{"formula": "coincidence interface of IrAl(110) with O-terminated α-quartz SiO2(0001)", "case": "matched at 10:6 surface cells, rotated by 0°, SiO2 strained by 1.4% and -0.6%", "xc": "RPBE", "remark": "not checked against measurements; an idealized interface; a lower structure may exist; the partner has distorted; the bare oxygen-rich face may have a lower form", "work of separation for cleavage within the IrAl, with its interfacial layer left attached [J m-2]": 3.08}